| Crystal | Case | Functional | Remark | Result |
|---|---|---|---|---|
| the reaction CH3CH2I* → CH3CHI* + H* on Mo(110) | - | harmonic transition-state theory on optB88-vdW//rev-vdW-DF2 | the same calculation in rev-vdW-DF2 missed its lab check on barriers; the path may rise further; only an estimate, as no saddle converged; a reactant or product has no intact minimum; further bonds break past the saddle | log10 of the forward rate coefficient in s⁻¹ at 200 °C 7.9; log10 of the forward rate coefficient in s⁻¹ at 300 °C 8.5; log10 of the forward rate coefficient in s⁻¹ at 400 °C 9.0; reactive sticking coefficient at 300 °C (log10) 0.0 |
| *CCHC(C)O → *CCHCC + *O over Ru(10-11) | - | harmonic transition-state theory on rev-vdW-DF2 | this method missed its lab check on barriers | log10 of the forward rate coefficient in s⁻¹ at 200 °C 1.1; log10 of the forward rate coefficient in s⁻¹ at 300 °C 3.1; log10 of the forward rate coefficient in s⁻¹ at 400 °C 4.6; 300 °C reverse rate constant per site at unit coverages, log10(k/s⁻¹) -1.3 |
| the reaction CH3C(O)2CHC(CH3)O* → acac* + O* on Ir(211) | acac: acetylacetonate | harmonic transition-state theory on r²SCAN+rVV10//rev-vdW-DF2 | the same calculation in rev-vdW-DF2 missed its lab check on barriers | log10 of the forward rate coefficient in s⁻¹ at 200 °C 10.8; log10 of the forward rate coefficient in s⁻¹ at 300 °C 11.2; log10 of the forward rate coefficient in s⁻¹ at 400 °C 11.6; 300 °C reverse rate constant per site at unit coverages, log10(k/s⁻¹) -1.2 |
| the reaction RhCl(CO)2* → RhCl(CO)* + CO* on Rh(111) precovered with 9.9 O per nm² | 1.01 nm² cell | harmonic transition-state theory on RPBE//rev-vdW-DF2 | the layer rearranges into a higher form than its reference, and a lower one may exist; the search may have missed a lower arrangement of the layer; the barrier may be far too high, as the top wasn't joined to the reactant; no saddle, as the path falls straight to the products; may be too fast, as any rise to the separated fragments isn't counted | log10 of the forward rate coefficient in s⁻¹ at 200 °C -2.4; log10 of the forward rate coefficient in s⁻¹ at 300 °C 0.1; log10 of the forward rate coefficient in s⁻¹ at 400 °C 1.9; log10 of the reactive uptake coefficient at 300 °C, excluding site blocking by the layer -15.0 |